| compound | symmetry | functional | mixing energy relative to GaAlO3 and InAlO3 in the Cm structure [meV/atom] |
|---|---|---|---|
| InGaAl2O6 | No. 8 | DFT (r2SCAN) | 65.00 |